[PBE+D3(BJ)] ordered HgTe0.75Se0.25 [P-43m, no. 215]: HgTe–HgSe mixing energy (F-43m endmembers as reference) = 7.336 meV/atom